Task: estimate the HISS result for Al on C's site next to interstitial H in C (Fd-3m) (net spin 0 μB at charge 0 and 1 μB at charge -1) (remark: the pair isn't bound at some charges; one vibration describes it poorly; such values missed their lab check).
Answer: Huang Rhys factor (charge 0, from the geometry of charge -1) 14, effective phonon energy (charge 0, along the 0/-1 configuration coordinate) 141 meV, effective phonon energy (charge -1, along the 0/-1 configuration coordinate) 110 meV and emission width at 0 K (hole capture at charge -1) 0.21 eV

Q: What does HSE06 on r2SCAN geometries give for an O atom (bonded to 2 In and 1 Ga at 1.81 to 2.17 Å) in amorphous indium-gallium oxide (2:1 In:Ga) (undefected host, quenched structure no. 6) (remark: such values missed their lab check; a learned potential made the glass)?
A: The quadrupole coupling C_Q of ¹⁷O is 6.22 MHz.

Task: estimate the rev-vdW-DF2 result for an ordered monolayer of the alkyne C12H5F17 (R-C≡CH → RCC* + ½ H2, R = 1H,1H,2H,2H-perfluorodecyl) on bare TiN(100) (2.8 molecules per nm², 1 per cell) (remark: this kind of calculation missed its lab check; such tilts were far too large).
Answer: tilt of the tails from the surface normal 46 degrees

Q: What does LAK on r2SCAN geometries give for Sn-substituted R3m InGaZnO4 (Zn-site fraction 4%, dopant density 4.9×10²⁰ cm⁻³) (Ga and Zn on separate crystal planes, periodically arranged neutral dopants, cell fixed to the undoped r2SCAN one, spin-orbit interaction omitted) (remark: the same calculation in HSE06 missed its lab check)?
A: The calculated change in the band gap on doping (between the host-like band edges) is -0.080 eV.

Q: What does r2SCAN on HSE06 geometries give for La on Hf's site next to La on Hf's site in HfO2 (Pca21) (charge -1, spin 1/2, about C1 symmetry, nucleus: Hf with 7 O at 2.10 to 2.15 Å, 2.13 Å from the atom with the most spin) (remark: this charge is never the stable one; the defect's images may have set the spin's place; the electron may be partly the host's own)?
A: The net spin on the atom (in its Voronoi cell) is -0.007 electrons.

Q: What does r2SCAN meta-GGA give for a Ga atom (bonded to 4 O; 3.12 Å from the defect) at an O vacancy holding two H (charge +2; as one H on metal and a hydroxyl; the missing O was bonded to 1 Ga and 3 Zn; nearest metals Zn at 1.8 Å, Zn at 1.9 Å, Ga at 2.2 Å, Zn at 2.9 Å and Ga at 3.3 Å) in amorphous multicomponent oxide with In, Ga and Zn cations in a mole ratio of 1:3:2 (remark: such values missed their lab check; a learned potential made the glass)?
A: The quadrupole coupling C_Q of ⁷¹Ga is 11.2 MHz and the field-gradient asymmetry η is 0.30.

Task: estimate the dielectric-dependent r2SCAN hybrid on r2SCAN geometries result for interstitial Li at the C core of the 90° Shockley partial in silicon carbide (SiC) (F-43m) (Burgers vector 1/6⟨112⟩, line along ⟨110⟩, glide plane (111), core structure: glide set, with the double-period reconstruction, one defect per 12.3 Å of line) (remark: the same calculation in r2SCAN missed its lab check in Si).
Answer: binding energy to the dislocation (positive if they attract, charge +1) 0.88 eV

Q: What does harmonic transition-state theory on RPBE//rev-vdW-DF2 give for the reaction Ru(EtCp)2* → Ru(EtCp)* + (EtCp)* on Al-terminated RuAl(100) precovered with 1.2 (EtCp) per nm² (cell cross-section 1.61 nm^2) (remark: the barrier may be too high, as the path starts above the reactants' lowest state; the layer rearranges into a higher form than its reference, and a lower one may exist; the search may have missed a lower arrangement of the layer; the saddle is mainly another motion than the bond's breaking; may be too fast, as any rise to the separated fragments isn't counted; the reactant is unbound in this method, so this means little)?
A: The log10 of the forward rate constant in s⁻¹ (200 °C) is -15.9, the log10 of the forward rate constant in s⁻¹ (300 °C) is -10.9 and the log10 of the forward rate constant in s⁻¹ (400 °C) is -7.3.

Q: What does HSE06-D3(BJ) on r2SCAN+rVV10 geometries give for a parallel bilayer of GaSe-type AlSe on PtSe2 sliding from AbC AbbA to AbC BccB stacking (anion positions in capital letters, lowest plane first, strained to remove the lattice mismatch) (remark: not checked against measurements)?
A: The change in the electrostatic potential step (vacuum above minus below) is -82.7 mV and the switchable 2D polarization (half the magnitude of the change in the vertical dipole per area) is 0.366 pC/m.

Q: What does B3LYP-D4/C-PCM give for the third transition state in the aqueous cleavage of the Si-C bond of SiF3-CH2F (a cluster model of a low-k film, as made or after a plasma) by acid hydrolysis with H3O⁺ (3 further explicit waters, etchant at 1 mol/L, associative path; at this point: Si-O forms, Si-C breaks and H transfer)?
A: The Si-C distance (bond to the leaving group) is 2.106 Å, the magnitude of the imaginary frequency is 1207 cm-1, the Si-O distance (forming bond) is 3.029 Å and the angle between the forming bond and the bond to the leaving group is 58 degrees.

Q: What does PBEsol ΔSCF on r2SCAN geometries give for the V_O–V_O center in hexagonal germanium dioxide (charge 0, atom: O with 2 Ge at 1.74 to 1.77 Å, 2.8 Å from the defect) (remark: such values missed their lab check)?
A: The core-level O 1s binding-energy shift (relative to the perfect crystal) is -0.31 eV.

Q: What does r2SCAN+rVV10 give for the (10-11) surface of hexagonal (P-3m1) La2O3 (water chemical potential of -1.0 eV referenced to the isolated H2O molecule at 0 K, most stable termination found) (remark: this method missed its lab check)?
A: The surface energy is 0.56 J/m².